Computed values

the second transition state in the aqueous cleavage of the Hf-O bond of Hf(OH)3-OAl(OH)2(H2O) (a cluster model of doped or mixed HfO2) by H2O2 (keeping its O-O bond), 3 further explicit waters, etchant at 1 mol/L, a path on which the metal first binds the new group; at this point: H transfer | ωB97M-V/SMD//B3LYP-D4 | bond order (Wiberg) of the Hf–O linkage to the departing fragment 0.40 | IAO net charge q(Hf) of the central atom 1.72 e | partial charge on the leaving oxygen from intrinsic atomic orbital analysis -0.88 e
second intermediate in the aqueous cleavage of the Hf-O bond of Hf(OH)3-OSi(OH)3 (a cluster model of a silicate of Hf) by HF2⁻, 3 further explicit waters, etchant at 1 mol/L, a path on which the metal first binds the new group; at this point: with the bond whole and a new group other than water on the metal | ωB97M-V/SMD//B3LYP-D4 | bond order (Wiberg) of the Hf–O linkage to the departing fragment 0.69 | IAO net charge q(Hf) of the central atom 1.77 e | partial charge on the leaving oxygen from intrinsic atomic orbital analysis -0.99 e
the first transition state in the aqueous cleavage of the Hf-O bond of Hf(OH)3-OHf(OH)3 (a cluster model of HfO2) by HF2⁻, 1 further explicit water, etchant at 1 mol/L, a path on which the metal first binds the new group; at this point: Hf-F forms | ωB97M-V/SMD//B3LYP-D4 | bond order (Wiberg) of the Hf–O linkage to the departing fragment 0.93 | IAO net charge q(Hf) of the central atom 1.81 e | partial charge on the leaving oxygen from intrinsic atomic orbital analysis -0.87 e | Wiberg bond index (WBI) for the incipient Hf–F bond 0.07
second transition state in the aqueous cleavage of the Hf-O bond of Hf(OH)3-OSi(OH)3 (a cluster model of a silicate of Hf) by H3PO4, 3 further explicit waters, etchant at 1 mol/L, a path on which the metal first binds the new group; at this point: H transfer | ωB97M-V/SMD//B3LYP-D4 | bond order (Wiberg) of the Hf–O linkage to the departing fragment 0.40 | IAO net charge q(Hf) of the central atom 1.74 e | partial charge on the leaving oxygen from intrinsic atomic orbital analysis -0.93 e
second transition state in the aqueous cleavage of the Hf-O bond of Hf(OH)3-OSi(OH)3 (a cluster model of a silicate of Hf) by F⁻, 3 further explicit waters, etchant at 1 mol/L, a path on which the metal first binds the new group; at this point: 2 H transfers | ωB97M-V/SMD//B3LYP-D4 | bond order (Wiberg) of the Hf–O linkage to the departing fragment 0.38 | IAO net charge q(Hf) of the central atom 1.74 e | partial charge on the leaving oxygen from intrinsic atomic orbital analysis -0.95 e
the transition state in the aqueous cleavage of the Hf-O bond of Hf(OH)3-OZr(OH)3 (a cluster model of doped or mixed HfO2) by OH⁻, 3 further explicit waters, etchant at 1 mol/L, hydrolysis; at this point: Hf-O breaks | ωB97M-V/SMD//B3LYP-D4 | bond order (Wiberg) of the Hf–O linkage to the departing fragment 0.06 | IAO net charge q(Hf) of the central atom 1.74 e | partial charge on the leaving oxygen from intrinsic atomic orbital analysis -0.88 e
intermediate species in Hf–O bond rupture via H3PO4 attack on Hf(OH)3-OHf(OH)3 (a molecular model of HfO2) in aqueous medium, 3 further explicit waters, etchant at 1 mol/L, a path on which the metal first binds the new group; at this point: with the bond whole and a new group other than water on the metal | ωB97M-V/SMD//B3LYP-D4 | bond order (Wiberg) of the Hf–O linkage to the departing fragment 0.49 | IAO net charge q(Hf) of the central atom 1.74 e | partial charge on the leaving oxygen from intrinsic atomic orbital analysis -0.79 e
third intermediate in the aqueous cleavage of the Hf-O bond of Hf(OH)3-OZr(OH)3 (a cluster model of doped or mixed HfO2) by HF2⁻, 3 further explicit waters, etchant at 1 mol/L, a path on which the metal first binds the new group; at this point: with the bond whole and a new group other than water on the metal | ωB97M-V/SMD//B3LYP-D4 | bond order (Wiberg) of the Hf–O linkage to the departing fragment 0.50 | IAO net charge q(Hf) of the central atom 1.76 e | partial charge on the leaving oxygen from intrinsic atomic orbital analysis -0.84 e
first intermediate in the aqueous cleavage of the Hf-O bond of Hf(OH)3-OSi(OH)3 (a cluster model of a silicate of Hf) by HF2⁻, 3 further explicit waters, etchant at 1 mol/L, a path on which the metal first binds the new group; at this point: with the bond whole and a new group other than water on the metal | ωB97M-V/SMD//B3LYP-D4 | bond order (Wiberg) of the Hf–O linkage to the departing fragment 0.75 | IAO net charge q(Hf) of the central atom 1.75 e | partial charge on the leaving oxygen from intrinsic atomic orbital analysis -0.97 e | Wiberg bond order (WBO) of the new hafnium–fluorine bond 0.62
second transition state in the aqueous cleavage of the Hf-O bond of Hf(OH)2F-OHf(OH)3 (a cluster model of HfO2) by H2O2 (keeping its O-O bond), 3 further explicit waters, etchant at 1 mol/L, a path on which the metal first binds the new group; at this point: H transfer | ωB97M-V/SMD//B3LYP-D4 | bond order (Wiberg) of the Hf–O linkage to the departing fragment 0.49 | IAO net charge q(Hf) of the central atom 1.78 e | partial charge on the leaving oxygen from intrinsic atomic orbital analysis -0.81 e
second intermediate in the aqueous cleavage of the Hf-O bond of Hf(OH)3-OAl(OH)2(H2O) (a cluster model of doped or mixed HfO2) by HF2⁻, 3 further explicit waters, etchant at 1 mol/L, a path on which the metal first binds the new group; at this point: with the bond whole and a new group other than water on the metal | ωB97M-V/SMD//B3LYP-D4 | bond order (Wiberg) of the Hf–O linkage to the departing fragment 0.44 | IAO net charge q(Hf) of the central atom 1.80 e | partial charge on the leaving oxygen from intrinsic atomic orbital analysis -0.88 e